Task: estimate the r²SCAN result for a (001)-oriented surface of tetragonal Li2O in P4_2/mnm (10.7 Å film).
Answer: ionization energy 5.03 eV

Q: What does PBEsol give for a (001)-oriented surface of monoclinic LuBiO4 in P2/c (5.4 Å film)?
A: The ionization energy is 7.24 eV.

Task: estimate the MS-PBEl result for an isolated sheet of monoclinic HfZrTi2Se8 in C2/m (2 layers).
Answer: ionization energy 5.36 eV

Q: What does mBEEF give for a sheet of Ga8Te3Se5 (remark: doubtful)?
A: The ionization energy is 5.98 eV.

Q: What does PBEsol give for the (100) surface of RbKMgH4 in I4mm (10.1 Å film)?
A: The ionization energy is 3.52 eV.

Q: What does HISS give for a (001)-oriented surface of orthorhombic Y2Te3 in Fddd (12.9 Å film)?
A: The ionization energy is 5.71 eV.

Task: estimate the HSE06 result for a Se_S center (next to 2 Cu and 2 Zr) in a sheet of Cu2ZrS3 (1 in 18).
Answer: ionization energy 5.96 eV

Task: estimate the HLE17 result for a (010)-oriented surface of orthorhombic Be2CdSe3 in Fdd2 (11.6 Å film).
Answer: ionization energy 7.11 eV

Q: What does HSE06 give for a (010)-oriented surface of monoclinic Hg2Zn2S3Se in Cm (10.0 Å film)?
A: The ionization energy is 6.33 eV.

Q: What does PBEsol give for a neutral Zr vacancy in a sheet of ZrS2Br2 (30-atom cell)?
A: The ionization energy is 6.15 eV.

Task: estimate the PBEsol result for a (11-20)-oriented surface of trigonal ordered Cd0.5Hg0.5Te in P3m1 (9.2 Å film).
Answer: ionization energy 5.21 eV

Q: What does r²SCAN give for a (010)-oriented surface of monoclinic TlInTiF6 in Cm (9.1 Å film)?
A: The ionization energy is 6.74 eV.

Q: What does r²SCAN give for Bi substituting for Pt (next to 3 Se and 3 Te) in a sheet of Pt3Se4Te2 (1 in 9) (remark: doubtful)?
A: The ionization energy is 4.97 eV.

Task: estimate the N12 result for the (010) surface of Ba2GeO2S2 in P21/m (9.2 Å film).
Answer: ionization energy 5.48 eV

Task: estimate the r²SCAN result for the (110) surface of MgZrNi2Bi2 in I-42d (8.7 Å film).
Answer: ionization energy 3.96 eV

Task: estimate the r2SCAN+D3(BJ) result for a sheet of W3Mo2S10 in Cm (2 layers) (remark: doubtful).
Answer: ionization energy 5.51 eV